Calculated properties

Compound	Space group	System	Functional	Result
LaB4C4	P-6m2, no. 187	+2.4% (0001) biaxial strain	DFT-PBEsol	volume 13.3 Å³/atom
LiVSe2	R3m, no. 160	+1.5% (0001) biaxial strain	DFT-HSE06	lattice constant a 3.426 Å; lattice constant c 19.97 Å; density 5.296 g/cm³; mean distance to the nearest neighbour 2.532 Å; shortest distance from V to its first shell of neighbours 2.498 Å; longest distance from V to its first shell of neighbours 2.505 Å
KRb5Ag2Br4	C2/m, no. 12	[100] axis strained uniaxially by -1.5%	MACE-MPA-0 (machine-learned potential)	energy relative to the unstrained cell 0.305 meV/atom; uniaxial stress, positive in tension -0.146 GPa
GePb3	Pmmn	-	TASK	density of states within about 0.2 eV of the Fermi level 0.197 states/eV per atom
Mo2Au	I4/mmm, no. 139	-	DFT-HSE06	calculated band gap 0.00 eV
Sr2Pb4O4BrCl3	P1, no. 1	-3% (001) biaxial strain	rev-vdW-DF2	volume 23.7 Å³/atom
TiCrP	P-62m, no. 189	+1.6% (0001) biaxial strain	LAK	density of states within about 0.2 eV of the Fermi level 0.487 states/eV per atom
CuNi3S4	P-43m, no. 215	-	DFT-r2SCAN	calculated band gap 0.00 eV